Computed values

r2SCAN meta-GGA predicts that CsDySiS4 in P212121 (temperature: 300) has a largest principal value of the r2SCAN BTE lattice thermal conductivity tensor at 300 K of 1.22 W m-1 K-1, a lattice contribution to the thermal conductivity at 300 K (directional average, single isotope per element, r2SCAN + BTE) of 0.84 W m-1 K-1, a four-phonon scattering fraction for heat-carrying modes at 300 K from the Boltzmann transport equation with r2SCAN of 14 % and a mean free path above which phonons carry half of the heat at 300 K (Boltzmann transport, r²SCAN) of 10.9 nm.